molybdenum monophosphide in P-6m2, no. 187, N_i diffusion, N adjacent to 1 P and 2 Mo at the highest saddle for diffusion parallel to the (001) plane | r²SCAN | lower vibrational energy ħω of N perpendicular to the migration path (host atoms fixed) 73 meV | energy ħω of the higher of the two N modes transverse to the diffusion path (frozen lattice) 101 meV